Crystal, Symmetry, Case, Theory, Remark, Result
Hf3Zr2Se6Te4, P3m1, "neutral Se vacancy (site 1 of 6), 45-atom cell", HSE06+D3(BJ), -, density of electronic states g(E) within roughly 0.4 eV on either side of the Fermi level 0.258 states/eV per atom
Sc₃Pd₂Al₃Si(101̄0) surface, "P6̄2m, hexagonal", t_film = 18.4 Å, WC, -, density of electronic states g(E) within roughly 0.2 eV on either side of the Fermi level 0.501 states/eV per atom
Y₃Pt₂Ni(100) surface, "P2₁/m, monoclinic", t_film = 10.9 Å, HISS, -, density of electronic states g(E) within roughly 0.2 eV on either side of the Fermi level 0.518 states/eV per atom
altaite (lead telluride), -, "Rh-on-Pb substitution, 1 out of 16", r²SCAN+rVV10, -, net spin magnetisation per cell 1 μ_B; largest atomic spin magnetic moment 0.538 μ_B
HfTiN₂, "R3̄m, rhombohedral", "neutral Hf on the Ti site, 28 atoms per supercell", r²SCAN, -, density of electronic states g(E) within roughly 0.4 eV on either side of the Fermi level 0.373 states/eV per atom
Na₂ZnCuF₆, "Amm2, orthorhombic", -, r²SCAN, -, theoretical Eg 0.18 eV
Rh2Ni2AsP, P4mm, -, HSE, "doubtful: the average over energy may be far from the value at the Fermi level itself, and can even change the other way", density of electronic states g(E) within roughly 0.4 eV on either side of the Fermi level 0.105 states/eV per atom
Nb₂VS₆, "Cm, monoclinic", -, GGA-PBEsol, doubtful: it includes the strain energy of another functional's geometry, formation energy per atom -1.10 eV per atom
NiAgCu₂(100) surface, "I4/mmm, tetragonal", t_film = 9.3 Å, DFT-LDA, -, E_vac − EF 4.99 eV
Hf₆FeNi(100) surface, "I4/mmm, tetragonal", t_film = 8.9 Å, HSE, -, theoretical Eg 0.00 eV
Ni3ZnO7, R-3, "S substituting for O (next to 3 Ni), 1 in 28", HSE, -, cell length a 7.379 Å; c 14.31 Å; average bond length at the dopant site (3 nearest neighbors) 2.145 Å; relative change in volume per atom 1.153 %
TaCo(101̄0) surface, "P6₃/mmc, hexagonal", t_film = 4.3 Å, HSE, -, magnetization M 0.69 μ_B/atom